First-principles data

| crystal | space group | case | functional | shortest Pd–Ge separation, defect charge 0 [Å] | palladium displacement from the lattice site in the 0 charge state [Å] | shortest Pd–Ge separation, defect charge -1 [Å] | palladium displacement from the lattice site in the -1 charge state [Å] | shortest Pd–Ge separation, defect charge -2 [Å] | palladium displacement from the lattice site in the -2 charge state [Å] |
|---|---|---|---|---|---|---|---|---|---|
| diamond-cubic Ge | Fd-3m | Pd on Ge's site | DFT (r2SCAN) | 2.36 | 0.21 | 2.36 | 0.13 | 2.35 | 0.02 |